DFT results

- 15R-carborundum, +2.25% [11-20]/[1-100] shear strain: GGA-PBEsol computed band gap 1.63 eV [experiment: unstrained SiC (15R, R3m): band gap = 3.0 eV (indirect)]
- KYHfTiO$_6$ (F-43m), pressure: 8 GPa: HSE computed band gap 3.90 eV
- Fe2Co4Pd (R3m): GGA-PBEsol computed band gap 0.00 eV
- InAlSb2 (R3m), +2% biaxial strain in the (0001) plane, other dimensions held: LDA computed band gap 0.00 eV
- Na$_4$BaAs$_2$ (R-3m), +1% (10-10) biaxial strain: PBEsol+D3 computed band gap 0.46 eV
- Nb3ReS6Se2 (Imm2): HSEsol computed band gap 0.00 eV
- S (P3221): r2SCAN0 computed band gap 4.22 eV [experiment: S (Fddd): band gap = 2.65 eV (direct)]
- V$_2$Hf$_2$S$_5$Se$_3$ (Pm): LDA computed band gap 0.00 eV
- L12 VCo$_3$, (111) biaxial strain, ε$_∥$ = +3%, ε$_⊥$ = 0: SOGGA computed band gap 0.00 eV
- BaAgPO$_4$ (I-4): GGA-PBEsol computed band gap 2.40 eV
- Zr$_2$Ti$_2$C$_3$N (R-3m): SCAN+rVV10 computed band gap 0.00 eV
- NbW$_3$Se$_5$Te$_3$ (P3m1): GGA-PBEsol computed band gap 0.00 eV
- sulfur(VI) oxide (P2$_1$/c), +1% (001) biaxial strain: rev-vdW-DF2 computed band gap 5.01 eV
- Cd$_5$Zn$_2$Se$_2$Te$_5$ (R3m): HSE computed band gap 1.08 eV
- Bi2Te3-type indium sesquitelluride, pressure: 2 GPa: r²SCAN computed band gap 0.00 eV [experiment: In2Te3 (high-temperature, sphalerite, F-43m) at ambient pressure: band gap = 1.04 eV (298 K)]
- Ag$_2$InBi$_3$ (Amm2), (001) biaxial strain, ε$_∥$ = +1.5%, ε$_⊥$ = 0: r2SCAN+rVV10 computed band gap 0.00 eV
- Pt$_{10}$CoNi (P2/m): HSE (remark: not the ground state) computed band gap 0.00 eV
- WSeTe (P3m1), on the lattice of PtSeTe: HSE computed band gap 0.00 eV
- Sn$_2$Ge$_2$SeTe$_3$ (Cm), +3% [010]/[001] shear strain: HSE06@PBE computed band gap 0.59 eV
- AlGeS$_3$ (P-31m), in the unit cell of InGeS$_3$: HSE06+D3(BJ) computed band gap 2.10 eV
- Cs$_2$CuRhF$_6$ (Fm-3m): LDA+U computed band gap 1.13 eV
- NiPdZn$_{10}$ (Imm2), uniaxial ε_[010] = +2.25%, ε$_⊥$ = 0: HSE computed band gap 0.00 eV
- GeBr$_3$ (R-3): r2SCANh computed band gap 3.81 eV
- VRu$_3$ (Pm-3m): PBEsol+DMFT computed band gap 0.00 eV